DFT results

* InGaScAlO6 [R3]: DFT (PBE) (remark: doubtful: it includes the strain energy of another functional's geometry) E_f -2.41 eV atom⁻¹
* VPtS2Se2 [P-3m1, no. 164]: DFT (LDA) (remark: doubtful: it includes the strain energy of another functional's geometry) E_f -0.60 eV atom⁻¹
* Ge2HfTiO6 [I4mm]: DFT (PBEsol) E_f -2.33 eV atom⁻¹
* Cd2MnZnTe4 [Cm, no. 8]: DFT (PBE) E_f -0.36 eV atom⁻¹
* CuPt-ordered Ga2SbAs [R3m]: MACE-MPA-0 (machine-learned potential) E_f -0.22 eV atom⁻¹
* TaHf7Si8 [Pmmm, no. 47]: DFT (r2SCAN) E_f -0.41 eV atom⁻¹
* Cd2Mg6S7Se [Cm]: PET-OMAD-S (machine-learned potential) E_f -1.20 eV atom⁻¹
* In2Ga2PSb3 [R3m, no. 160]: DFT (PBEsol) (remark: doubtful: it includes the strain energy of another functional's geometry) E_f -0.05 eV atom⁻¹
* BaFeHfO4 [I4mm, no. 107]: DFT (LDA) (remark: doubtful: it includes the strain energy of another functional's geometry) E_f -2.83 eV atom⁻¹
* Ca2Ti4V2O13 [C2/m, no. 12]: PBE+U E_f -3.24 eV atom⁻¹
* Ga4PAs2Sb [Cm, no. 8]: DFT (PBEsol) E_f -0.26 eV atom⁻¹
* GaB5N3P3 [P3m1]: rev-vdW-DF2 E_f 0.25 eV atom⁻¹